Within mBEEF, rhombohedral InAu2SbBi2(11-20) (space group R3m) (9.4 Å film) is found to have a work function of 4.5 eV.